Simulation summary

orthorhombic Pb₃O₂Br₂ (Pnma, #62) by r²SCAN+rVV10 → C44 8.0 GPa, C55 13.0 GPa, C66 11.7 GPa
La3Rh4Bi2Sb2 (P-3m1) by r²SCAN → C11 128 GPa, C12 120 GPa, C13 65.3 GPa, C33 102 GPa, C44 30.3 GPa, C14 -3.8 GPa
La2Pd6Cu (C2/m) by r²SCAN → C44 19.5 GPa, C55 33.3 GPa, C66 38.8 GPa, C15 -3.0 GPa, C25 -1.4 GPa, C35 0.2 GPa
orthorhombic intermetallic Ni₃Pt₃Al₂ (Pmmm, #47) by r²SCAN → C11 329 GPa, C12 162 GPa, C13 183 GPa, C22 329 GPa, C23 171 GPa, C33 290 GPa
monoclinic TeSe₂ (C2, #5) by r²SCAN+rVV10 → C44 28.9 GPa, C55 25.4 GPa, C66 10.8 GPa, C15 6.9 GPa, C25 -8.4 GPa, C35 2.8 GPa
rhombohedral RbScSe₂O₇ (R3̄m, #166) by r²SCAN → C11 122 GPa, C12 44.5 GPa, C13 12.2 GPa, C33 22.2 GPa, C44 6.9 GPa, C14 0.0 GPa
M'-europium orthotantalate by r²SCAN → C46 -4.7 GPa
Sr8Ga2Ge (C2/m) by r²SCAN → C11 30.3 GPa, C12 14.1 GPa, C13 10.9 GPa, C22 43.0 GPa, C23 14.0 GPa, C33 38.3 GPa
triclinic zirconium vanadium oxide Zr₁₁VO₂₄ (P1, #1) by r²SCAN+U → C44 75.3 GPa, C55 103 GPa, C66 96.4 GPa, C14 8.2 GPa, C15 15.2 GPa, C16 -20.9 GPa
monoclinic PdMnAsO₆ (C2/c, #15) by r²SCAN+U (remark: elastically unstable) → C11 386 GPa, C12 141 GPa, C13 99.9 GPa, C22 347 GPa, C23 100 GPa, C33 216 GPa
La2NiCoO6 (P21/c) by r²SCAN+U → C44 54.8 GPa, C55 83.1 GPa, C66 74.5 GPa, C15 -1.6 GPa, C25 6.7 GPa, C35 -6.9 GPa
triclinic AgNiO₅As (P1̄, #2) by r²SCAN+U → C11 156 GPa, C12 68.0 GPa, C13 55.9 GPa, C22 148 GPa, C23 48.3 GPa, C33 122 GPa
Rb2SOF4 (Cmcm) by r²SCAN (remark: elastically unstable) → C11 56.5 GPa, C12 19.2 GPa, C13 22.2 GPa, C22 28.4 GPa, C23 18.9 GPa, C33 52.2 GPa
monoclinic intermetallic Ca₃Au₄Al₂ (C2/m, #12) by r²SCAN → C46 -6.7 GPa
monoclinic bismuth aluminum sulfide BiAlS₂ (C2/c, #15) by r²SCAN → C46 -8.2 GPa
trigonal Hf₃CN₂ (P3̄m1, #164) by r²SCAN → C11 511 GPa, C12 136 GPa, C13 155 GPa, C33 482 GPa, C44 201 GPa, C14 24.7 GPa
triclinic C₄H₆Cl₄N₂Te (P1̄, #2) by r²SCAN+rVV10 → C24 0.0 GPa, C25 0.9 GPa, C26 0.8 GPa, C34 -2.3 GPa, C35 -0.6 GPa, C36 -0.9 GPa
monoclinic nickel ruthenium silicide NiRuSi₂ (P2₁, #4) by r²SCAN → C46 -13.1 GPa
Ca2MgN2 (P21/c) by r²SCAN → C11 103 GPa, C12 32.2 GPa, C13 42.6 GPa, C22 150 GPa, C23 60.5 GPa, C33 141 GPa
orthorhombic intermetallic Au₅Al₄ (Immm, #71) by r²SCAN → C44 40.2 GPa, C55 15.6 GPa, C66 48.1 GPa
monoclinic potassium lithium zinc oxide KLiZnO₂ (C2/m, #12) by r²SCAN → C11 133 GPa, C12 37.6 GPa, C13 40.8 GPa, C22 151 GPa, C23 34.9 GPa, C33 106 GPa
NbPt6Zn (P4/mmm) by r²SCAN → C11 346 GPa, C12 195 GPa, C13 207 GPa, C33 338 GPa, C44 117 GPa, C66 115 GPa
C15H18N2 (P-1) by r²SCAN+rVV10 → C24 -3.1 GPa, C25 1.5 GPa, C26 -0.9 GPa, C34 -3.8 GPa, C35 -1.4 GPa, C36 0.4 GPa
rhombohedral intermetallic Ca₄Mg₃In (R3̄m, #166) by r²SCAN → C11 61.6 GPa, C12 17.9 GPa, C13 8.1 GPa, C33 71.8 GPa, C44 15.6 GPa, C14 -12.1 GPa